Calculated properties

Within r2SCAN+rVV10, an In_Ni⁰ center (site 1 of 2) in hexagonal Ni6InSb (P-6m2) (vs. pure elements, 24 atoms/cell) is found to have a formation energy of 1.14 eV.

A neutral V vacancy (next to 4 Co and 4 V) in V5Co (Cmmm) (36-atom cell, Co-rich) was studied in BEEF-vdW (remark: doubtful: it includes the strain energy of another functional's geometry), where its formation energy equals 2.38 eV.